When the (100) facet of GaAl2As3 [I-4m2] (4.0 Å film) is calculated with DFT (PBE) (remark: doubtful: it includes the strain energy of another functional's geometry), the surface energy per unit area is 0.53 J m-2.